crystal	symmetry	case	functional	remark	result
Mo(CO)3* → Mo(CO)2* + CO* on Si-terminated Mo3Si(110)	-	-	rev-vdW-DF2	this method missed its lab check; an earlier saddle may be higher	activation barrier from the adsorbed reactant 0.51 eV
SiI3CH2CHCH2* on Si-terminated NiSi2(111)	-	-	rev-vdW-DF2	this method missed its lab check	adsorption energy (negative if bound) -1.31 eV; formation energy (against CH4(g), SiH4(g), HI(g) and H2(g)) -0.50 eV
reaction Me-amd* + O* → CH3NC(CH3)NCH2* + OH* on Rh(111)	-	Me-amd: N,N'-dimethylacetamidinate	rev-vdW-DF2	this method missed its lab check	activation barrier from the separately adsorbed reactants 1.15 eV
on Mo(110), the step BH2OC(CH3)(CHC(CH3)(O))(a) → acac(a) + BH2(a)	-	acac: acetylacetonate	rev-vdW-DF2	-	B-O distance in the transition state (breaking bond) 1.97 Å; magnitude of the transition state's imaginary frequency (rigid slab) 281 cm-1; net Bader charge on the adsorbate in the transition state -2.26 e; zero-point correction to the forward barrier -0.08 eV
4-atom Ag cluster on bare Ti-terminated TiN(111)	-	lowest-energy structure found, unreacted with the surface	GGA-PBEsol	the same calculation in r2SCAN+rVV10 missed its lab check; a larger cell may hold a lower, longer shape; the slab's magnetism may be an artefact	binding energy per atom against isolated adatoms (positive if bound) 0.13 eV; energy to detach one atom as an isolated adatom 0.18 eV; energy per atom relative to the bulk metal -0.32 eV; binding energy per atom against free atoms (positive if bound) 3.40 eV; energy to split into adsorbed clusters of 2 and 2 atoms 0.25 eV
amorphous In-Ga-Zn-O (In:Ga:Zn = 2:1:1)	-	O atom (bonded to 3 Ga; 2.74 Å from the defect) at an O vacancy holding two H (charge 0; as two H on metals; the missing O was bonded to 2 Ga and 1 Zn; nearest metals Ga at 1.9 Å, Zn at 1.9 Å, Ga at 2.2 Å, Ga at 2.8 Å and In at 3.6 Å)	HSE06 on r2SCAN geometries	such values missed their lab check; a learned potential made the glass; includes a lasting rearrangement of the glass	quadrupole coupling C_Q of ¹⁷O 5.36 MHz
YNiAl2	Cmcm	r²SCAN meta-GGA geometry, axes labelled b, c, a from longest to shortest	HSE	-	mean Fermi velocity 6.63 ×10⁵ m/s
Σ = 33 (441)[1-10] symmetrical tilt GB in CsCl-type NiAl	-	-	GGA-PBEsol	not checked against measurements	grain boundary energy 1.277 J/m²
the aqueous cleavage of the Ge-H bond of GeH2(SiH3)-H (a cluster model of SiGe) by HF2⁻	-	3 further explicit waters, etchant at 1 mol/L, direct path with no adduct	DLPNO-CCSD(T)/CBS//B3LYP-D4 plus ωB97M-V/SMD solvation	this method missed its lab check; the change with temperature is unreliable; ωB97M-V's barriers for Ge and SiGe are far above those from measured etch rates	log10 of the Eyring rate per bond in s⁻¹ (80 °C, 1 mol/L of etchant) -10.2
(3 NH2 + 1 NH3) per 4 top Al atoms on AlN(0001)	-	reaction N-H* + Hf(NEtMe)4 → N-Hf(NEtMe)3* + HNEtMe (Hf(NEtMe)4 = tetrakis(ethylmethylamido)hafnium), supercell area 1.00 nm², p_gas = 10 Pa	transition-state theory on r2SCAN+rVV10	this method missed its lab check on sticking probabilities; crowded by its periodic images; the polar slab has an unscreened field	log10 of the net rate per site in s⁻¹, ignoring competing reactions (150 °C) -4.8; log10 of the net rate per site in s⁻¹, ignoring competing reactions (250 °C) -4.8; log10 of the net rate per site in s⁻¹, ignoring competing reactions (350 °C) -4.8; log10 of the net rate per site in s⁻¹, ignoring competing reactions (450 °C) -4.8
pseudomorphic Os on Hf(0001)	-	-	rev-vdW-DF2	the same calculation in r2SCAN+rVV10 missed its lab check on wetting	energy per atom to add monolayer 1 from the unstrained bulk metal (negative if it wets) 0.64 eV; energy per atom to add monolayer 2 from the unstrained bulk metal 1.76 eV; energy per atom to add monolayer 3 from the unstrained bulk metal 0.90 eV; change in surface energy from the first monolayer, against the bulk metal 1.17 J/m²; binding energy per atom of the first monolayer against free atoms (positive if bound) 8.07 eV; energy per atom to bury the first monolayer under the substrate's top layer -0.61 eV
gas-phase reaction AlEt3(PMe3) → AlEt3 + PMe3	-	-	PBE0-D3(BJ)	this method missed its lab check	bond dissociation enthalpy at 298 K 105.3 kJ/mol; reaction entropy at 298 K and 1 bar 173 J/(mol K)
gaseous Sr(NEt2)2	-	-	PBE0-D3(BJ)	-	dipole moment 4.77 D; HOMO energy -4.54 eV; theoretical HOMO-LUMO gap 3.30 eV; zero-point energy 713.4 kJ/mol; standard entropy at 298 K 553 J/(mol K); harmonic wavenumber of the strongest infrared band 2890 cm-1
the gas-phase reaction RuCp(allyl)(CO) + NH3 → Ru(allyl)(NH2)(CO) + CpH	-	-	transition-state theory on PBE0-D3(BJ)	not checked against measurements; the saddle lies below the separated products; the barrier from the reactants' complex may be much higher	log10 of the rate per molecule in s⁻¹ under 100 Pa of the co-reactant (200 °C) -16.4; log10 of the rate per molecule in s⁻¹ under 100 Pa of the co-reactant (300 °C) -13.1; log10 of the rate per molecule in s⁻¹ under 100 Pa of the co-reactant (400 °C) -10.8
H_fcc/Ru(0001) at θ_H = 1	-	N atom (in C6H18N3Sn; bonded to 2 C and Sn, and to Ru of the surface) of reacted Sn(NMe2)4 (split into C6H18N3Sn (on Ru) and C2H7N (with H from the slab, with no bond to the surface)), θ = 0.99 nm⁻²	RPBE ΔSCF on r2SCAN+rVV10 geometries	not checked against measurements; other products may be lower	core-level N 1s binding-energy shift (relative to N bonded to 2 C and Sn in gaseous Sn(NMe2)4, after adding the adsorbate-free surface's work function) -0.89 eV
an O vacancy near the interface of SiO2 on the polar faces of GaN	-	4.4 Å into the amorphous SiO2 from interface 1, the Ga face, (0001), of GaN against SiO2, at a site bonded to 2 Si, Fermi level at the VBM of GaN, against O2 molecules	r²SCAN	one site in one model; the defect moves or rebonds away from this site; not converged with the cell's size; not checked against measurements	formation energy (charge +2) -0.44 eV